Computed values

crystal, symmetry, theory, site magnetic moment (max.) [μB], magnetisation μ0M [T], "lowest energy among non-FM spin configurations, referenced to FM [meV per magnetic atom]"
Fe3SbAs2O12, No. 13, r2SCAN+U, 4.01, 0.00, -21